Calculated properties

* Ti8Ge4AlSnPb2 (C2/m): PBEsol (remark: doubtful: the cell and its end members may not have kept one structure) energy of mixing from Ti4Ge2SnPb and Ti4Ge2AlPb in the P2/m structure -0.830 meV/atom